{"formula": "bismuth oxyselenide (Bi2O2Se)", "sg": "I4/mmm", "case": "(110)-plane biaxial strain: +3.6%, cell clamped out of plane", "xc": "HSE06@PBE", "calculated Eg (direct) [eV]": 1.776}
{"formula": "Bi1 Ga1 Se2 Te1", "case": "two-dimensional (2D) nanosheet, lattice parameters set to BiSbSe2Te values", "xc": "SCAN", "calculated band gap Eg [eV]": 0.5}
{"formula": "Ge1 N8 Si5", "sg": "Pm", "xc": "GFN1-xTB (tight binding)", "effective mass of electrons [m₀]": 0.89}
{"formula": "Hf1 O6 Si2", "sg": "C222", "xc": "PBE", "atomic volume [Å^3/atom]": 17}
{"formula": "Al1 In1 O2", "sg": "P4/mmm", "xc": "PBE+D3(BJ)", "atomic volume [Å^3/atom]": 14}
{"formula": "Mo1 O10 V2 W1", "sg": "P-4", "case": "uniaxial strain ε = -1% along [100]", "xc": "PBEsol", "max. atomic spin moment ms [μB]": 0.547, "total energy per atom referenced to zero strain [meV per atom]": 0.517, "σ (uniaxial, tension positive) [GPa]": -0.942}
{"formula": "full-Heusler Co2CrSi", "xc": "PBE", "C12 [GPa]": 192.2, "C44 [GPa]": 147.1, "max. atomic spin moment ms [μB]": 1.935, "ν (Hill average)": 0.314, "longitudinal sound speed in the polycrystalline material [km/s]": 6.937, "aggregate shear-wave velocity VS [km/s]": 3.612}
{"formula": "Hf2N2S", "sg": "P63/mmc", "xc": "r2SCAN", "θD from elastic constants [K]": 390.6}